ZnBe2S3 (I-4m2, tetragonal), temperature: 300 by Boltzmann equation in r2SCAN -> mean lattice thermal conductivity in r2SCAN at 300 K 29.2 W/(m K), lattice thermal conductivity in its worst direction at 300 K by the Boltzmann equation in r2SCAN 18.04 W/(m K), ratio of the best direction's lattice thermal conductivity to the worst's at 300 K by the Boltzmann equation in r2SCAN 1.93, mean width of the phonons, as a share of their frequency, at 300 K by the Boltzmann equation in r2SCAN 0.63 %, share of the lattice thermal conductivity that is tunnelling between modes at 300 K by the Boltzmann equation in r2SCAN 0.48 %